{"formula": "clean NiAl(110) with adsorbed GeCl4", "case": "molecularly adsorbed at 1.08 per nm²", "xc": "vdW-DF2", "remark": "the same calculation in r2SCAN+rVV10 missed its lab check; at best metastable, as a reacted form is lower in r2SCAN+rVV10", "adsorption energy, defined as E(adsorbate/surface) − E(surface) − E(free adsorbate) [eV]": -0.39}
{"formula": "breaking of the Si-O bond in a cluster model of SiO2, SiF3-OSi(OH)3, on reaction with NH3 in the aqueous phase", "case": "3 additional explicit water molecules, 1 M etchant, associative mechanism", "xc": "r²SCAN-D4/SMD//B3LYP-D4", "remark": "this method missed its lab check", "G_rel of the 4th intermediate (adduct, 25 °C, separated reactants as reference) [kJ mol⁻¹]": 1.5, "relative Gibbs energy of transition state 5 (Si–O scission, 25 °C, separated reactants = 0) [kJ mol⁻¹]": 14.9, "free energy of the product complex with respect to the isolated reactants at 25 °C [kJ mol⁻¹]": -3.1}
{"formula": "hexafluorobutadiene adsorbed on amorphous SiO2 with 4.1 Si-CH3 per nm²", "case": "coverage 0.69 per nm², intact", "xc": "HSE06-D3//r²SCAN+rVV10", "remark": "not checked against measurements; one small patch, and a learned potential made the glass; at best metastable, as a reacted form is lower in r2SCAN+rVV10", "adsorption energy, defined as E(adsorbate/surface) − E(surface) − E(free adsorbate) [eV]": -0.51}
{"formula": "GaAs", "case": "gallium vacancy (V_Ga), total spin moment of 2 μB in the -1 charge state and 1 μB in the -2 charge state", "xc": "HISS", "remark": "such barriers missed their lab check, and real ones can be far lower", "Marcus-theory energy barrier to electron capture, initial charge -1 [eV]": 0.57, "Marcus activation energy for hole capture by the defect in charge state -2 [eV]": 0.16}
{"formula": "ZrSiO4", "sg": "I41/amd", "case": "vacancy of O, charge -1, spin 1/2, about Cs symmetry", "xc": "PBEsol on HSE06 geometries", "net unpaired spin on all oxygen atoms combined [electrons]": 0.24, "net unpaired spin on all silicon atoms combined [electrons]": 0.07, "net unpaired spin on all zirconium atoms combined [electrons]": 0.69}
{"formula": "H/OsAl(110), CsCl-type substrate, one adsorbed H atom per cell", "case": "simulation cell covering 102 Å² of surface", "xc": "LAK + Boltzmann transport", "remark": "the same calculation in r2SCAN missed its lab check on pure metals; the bare face reconstructs in this cell", "1 - p (0 for a specular surface)": 0.625, "excess resistivity × film thickness per surface, thick-film limit, mean over current directions [μΩ cm nm]": 6.93, "thickness-normalised excess resistivity Δρ·d for one surface of a thick film, current in the [001] direction [μΩ cm nm]": 3.14, "thickness-normalised excess resistivity Δρ·d for one surface of a thick film, current in the [1-10] direction [μΩ cm nm]": 10.72, "diffuse scattering cross-section per defect, σ_diff [Å²]": 7.1, "defect contribution to resistivity times film thickness, relative to the clean surface and normalized to 1 defect/nm² [μΩ cm nm]": 0.78}
{"formula": "polar orthorhombic (Pca21) ZrO2 with Ce on 6.25% of the cation sites", "case": "(111) film at -2% biaxial strain, one quasi-random Zr30Ce2O64 cell, single domain, axis 1 the long one and 3 along the polarization as counted from fluorite", "xc": "r²SCAN+rVV10", "remark": "not checked against measurements", "piezoelectric modulus d33,f of a laterally clamped film along the surface normal [pm/V]": -4.53}
{"formula": "the third transition state in the aqueous cleavage of the Si-Ge bond of Si(OSiH3)2(GeH3)-GeH3 (a cluster model of SiGe under its native oxide) by F⁻", "case": "3 further explicit waters, etchant at 1 mol/L, associative path; at this point: Si-O forms", "xc": "B3LYP-D4/C-PCM", "distance between the central Si and the leaving Ge [Å]": 4.751, "abs(ν_imag) [1/cm]": 89, "silicon–oxygen separation along the forming bond [Å]": 2.319, "attack angle relative to the bond to the leaving group [°]": 42}
{"formula": "post-reactive complex in the gas-phase reaction of ZrF4 with HI to give ZrF3I and HF", "case": "S = 0", "xc": "r²SCAN-D4//ωB97X-D3(BJ)", "remark": "not checked against measurements", "ΔH(298 K) relative to separated reactants [kJ mol⁻¹]": 0.8}
{"formula": "Si–N bond cleavage in Si(NH2)3-NHSiH3 (a silicon nitride cluster model) by HF2⁻ with NH4⁺ in aqueous solution", "case": "3 additional explicit water molecules, 1 M preassociated etchant, associative pathway", "xc": "ωB97M-V/SMD//B3LYP-D4", "remark": "this method missed its lab check; in ωB97M-V/SMD it lies below a neighboring minimum, so is no barrier from that side", "relative free energy of the second transition structure (H transfer) at 25 °C, with the sum of the isolated reactants set to zero [kJ mol⁻¹]": -11.1, "Gibbs free energy of the fourth transition state (Si-N bond cleavage) relative to the separated reactants at 25 °C [kJ mol⁻¹]": 3.0}
{"formula": "gas-phase ion-pair formation e⁻ + SbH2(NEtMe) → SbH2⁻ + NEtMe⁺ (rearranged) + e⁻", "xc": "ωB97M-V//ωB97X-D3(BJ)", "remark": "not checked against measurements", "thermodynamic threshold (T = 0 K) [eV]": 5.85}
{"formula": "HfO2/nitrided-SiO2 gate stack on Si(001)", "case": "Si atom (bonded to 4 Si at 2.31 to 2.47 Å; 0.0 Å from the defect's centre; 0.5 Å into the Si from the Si/SiO2 interface at the channel's upper face) at a Si dangling bond (backed by three Si) (charge -1; 0.5 Å into the Si from the Si/SiO2 interface at the channel's upper face) in a stack", "xc": "HSE06 ΔSCF", "remark": "atoms' shifts narrowly missed their lab check; one small model of the interface; the frozen core made Si's shifts 12% too large in test molecules", "BE(Si 2p) − mean BE(Si 2p inside defect-free Si) [eV]": -0.95}
{"formula": "*SiCl3CH3 → *CH3 + *SiCl3 on the Si-terminated (111) facet of NiSi2", "xc": "rev-vdW-DF2", "remark": "not checked against measurements", "ΔE of reaction with adsorbates at infinite separation [eV]": -0.78}
{"formula": "the gas-phase dissociation MoOCl3 → MoOCl2 + Cl", "xc": "r²SCAN-D4//ωB97X-D3(BJ)", "remark": "not checked against measurements", "bond cleavage energy at 0 K [eV]": 3.57}
{"formula": "Hf–O bond cleavage by HF in the hafnium silicate cluster model HfF3-OSi(OH)3 in aqueous solution", "case": "plus 3 explicit H2O, etchant conc. 1 M, route beginning with attachment of the incoming group to the metal", "xc": "ωB97M-V/C-PCM//B3LYP-D4", "remark": "this method missed its lab check; in ωB97M-V/SMD it lies below a neighboring minimum, so is no barrier from that side; includes the metal's uptake of water; the metal may hold too few waters; forms with a further bridge, which can be much lower, were left out", "relative free energy of the second transition structure (H transfer) at 25 °C, with the sum of the isolated reactants set to zero [kJ mol⁻¹]": -80.5, "Gibbs energy ΔG of transition state 3 (hydrogen transfer step) with respect to infinitely separated reactants at 25 °C [kJ mol⁻¹]": -113.9}
{"formula": "monoclinic HfO2", "sg": "P21/c", "case": "potassium at an interstitial site (K_i)", "xc": "HSE", "remark": "the carriers may be the host's own; a lower state may be missing; the host's gap may be too narrow; this method missed its lab check", "transition level ε(0/+1) measured from the VBM [eV]": 5.24, "transition level ε(0/+1) measured down from the CBM [eV]": 0.44}
{"formula": "H on O's site in a stack of orthorhombic Hf0.5Zr0.5O2 between TiN(111) electrodes with 5.6 more O per nm²", "case": "8.0 Å from the electrode's outer plane at interface 1, in the orthorhombic Hf0.5Zr0.5O2, at a site bonded to 2 Hf + 1 Zr, 6.3×10¹³ per cm²", "xc": "HSE", "remark": "one site in one model; the defect moves or rebonds away from this site; includes another atom's leaving its site; includes a false magnetism of the electrode", "charge state at the electrode Fermi level [e]": -1, "number of electrons the electrode gains from the defect, from Bader analysis": -0.46, "d_min of the H atom (bond to Zr) [Å]": 2.03, "hydrogen Bader charge [e]": -0.53}
{"formula": "Si2N2O", "sg": "Cmc21", "case": "oxygen divacancy (V_O–V_O), charge -2, atom: Si with 3 N at 1.75 to 1.96 Å and 1 Si at 2.31 Å, 1.3 Å from the defect", "xc": "r²SCAN", "remark": "the vacancy's electrons may be shared out unevenly", "QTAIM atomic charge of Si in the ground state [e]": 1.91, "defect-induced change in the Bader charge on silicon [e]": -1.22}
{"formula": "near-interface Zn_Hf in an a-HfO2/a-In3GaZn2O8 stack", "case": "distance to interface 2 = 5.8 Å, in a-HfO2, O coordination number 6", "xc": "HISS", "remark": "one site in one model; shallow levels aren't counted", "thermodynamically stable charge state with EF at the valence band maximum of amorphous In3GaZn2O8 [e]": 0.00, "equilibrium charge state at EF = EC in a-In3GaZn2O8 [e]": -2}
{"formula": "nitrogen–silicon neutral-atom pair in isolation", "case": "energy: CM frame, scattering: classical, potential: repulsive part, state: lowest found", "xc": "scalar-relativistic Hartree-Fock", "remark": "not checked against measurements", "σMT(E = 100 eV) [Å²]": 2.00, "σMT(E = 300 eV) [Å²]": 0.990, "σMT(E = 1000 eV) [Å²]": 0.412}
{"formula": "the reaction MoCp(CO)2(NO)* + O* → MoCp(CO)(NO)* + CO2* on Mo(110)", "xc": "harmonic transition-state theory on RPBE//rev-vdW-DF2", "remark": "only an estimate, as no saddle converged", "log10 k_fwd (s⁻¹ per site, unit coverages) at 200 °C": -12.4, "log10 k_fwd (s⁻¹ per site, unit coverages) at 300 °C": -7.8, "log10 k_fwd (s⁻¹ per site, unit coverages) at 400 °C": -4.6, "lg(k_rev/s⁻¹) at 300 °C, site-normalised, unit coverages": 4.3}
{"formula": "Ir(111)-(2×2)-O (θ = 1/4, fcc sites)", "case": "Cl atom (bonded to Si, and to Ir of the surface) of intact adsorbed SiCl4, coverage 0.98 × 10¹⁴ cm⁻²", "xc": "r²SCAN ΔSCF on r²SCAN+rVV10 geometries", "remark": "its lab check passed, but had no case like this; at best metastable, as a reacted form is lower", "Cl 2p3/2 binding energy (referenced to the Fermi level, calibrated to one measured line) [eV]": 199.80}
{"formula": "an isolated pair of neutral Ir and Pt atoms", "case": "lowest electronic state found, relative to the separate atoms", "xc": "scalar-relativistic ωB97M-V", "remark": "not checked against measurements", "E_int at R = 1 Å [eV]": 317.8}
{"formula": "gaseous Ru(NH2)⁻", "case": "triplet, anion of: amidoruthenium", "xc": "PBE0-D3(BJ)//ωB97X-D3(BJ)", "remark": "a ground state's spin is unsure", "relative electronic energy of the quintet state (triplet = 0) [eV]": 0.08}
{"formula": "4H-SiC", "case": "magnesium–vacancy defect pair (Mg_Si–V_C), at the h site of Si and the k site of C, spin moment 1 μB in charge state +1 and 0 μB in charge state 0", "xc": "DD-r²SCAN", "remark": "from an extrapolated curve; such barriers missed their lab check, and real ones can be far lower", "classical activation energy for hole capture at charge 0, from the CC diagram [eV]": 0.02}
{"formula": "bare Cu(111)", "case": "dichlorobis(cyclopentadienyl)hafnium adsorbed on a full inhibitor layer of acetic acid (bound by AcOH → C2H3O2* + ½ H2; 6.7 per nm²), less one molecule per cell,, 1.48 nm² cell", "xc": "r²SCAN+rVV10", "remark": "not checked against measurements; the inhibitors move aside, over an unknown barrier", "adsorption energy for molecular (undissociated) adsorption, negative if favorable [eV]": -0.68}
{"formula": "gaseous GeH3(OH)", "case": "name: hydroxygermane", "xc": "B2GP-PLYP-D3(BJ)//ωB97X-D3(BJ)", "remark": "not checked against measurements", "vertical ionization energy [eV]": 11.22, "adiabatic IE [eV]": 10.74}
{"formula": "gas-phase reaction In(NEt2)3 → In(NHEt)(NEt2)2 + C2H4", "xc": "transition-state theory on CCSD(T)//PBE0-D3(BJ)", "remark": "not checked against measurements", "log10(k∞/s⁻¹) at 200 °C": -14.6, "log10(k∞/s⁻¹) at 300 °C": -9.7, "log10(k∞/s⁻¹) at 400 °C": -6.2}
{"formula": "gaseous GaH2(NiPr2)", "case": "name: (diisopropylamido)dihydridogallium", "xc": "ωB97M-V without VV10//ωB97X-D3(BJ)", "permanent dipole moment [D]": 0.98}
{"formula": "amorphous-phase Ga2O3", "case": "Ga atom (neighbours O at 1.87, 1.87, 1.89 and 2.02 Å; nearest metal Ga at 2.77 Å; 1.95 Å from the defect) at an O vacancy holding one H (charge 0; as H on metal; the missing O was bonded to 4 Ga; nearest metals Ga at 1.6 Å, Ga at 2.0 Å, Ga at 2.2 Å, Ga at 2.2 Å and Ga at 3.3 Å)", "xc": "r²SCAN", "remark": "not checked against measurements; a learned potential made the glass; it may ionize in a larger cell; this method's Ga and In couplings were 30 to 70% too small in two measured radicals; the isotropic part lacks core polarization; this form is never the stable one in HSE06", "⁶⁹Ga isotropic HFC constant [MHz]": 887, "smallest-magnitude principal value of the ⁶⁹Ga hyperfine tensor [MHz]": 853, "principal ⁶⁹Ga HFCC (middle in magnitude) [MHz]": 855, "largest-magnitude principal value of the ⁶⁹Ga hyperfine tensor [MHz]": 955}
{"formula": "m-ZrO2", "case": "gold at an interstitial site (Au_i), using elemental reference phases for the atomic chemical potentials", "xc": "rev-vdW-DF2 with HSE06 band edges", "remark": "a lower state may be missing; not checked against measurements", "formation energy ΔEf with the Fermi level at the center of the bandgap [eV]": 4.97, "q minimizing the formation energy E_f(q) at EF = Eg/2 above the VBM [e]": 1}
{"formula": "HfO2 in the antipolar Pbca phase with Y substituting on 6.25% of cation sites and O-site vacancies on 1.56% (compensating) plus 3.12% (uncompensated) of O sites", "case": "stress-free, Hf30Y2O61 SQS supercell, one configuration", "xc": "HSE06 on r²SCAN+rVV10 geometries", "remark": "not checked against measurements; an electronic state is unsure", "E − E_Pca2_1 [meV per formula unit]": -0.5}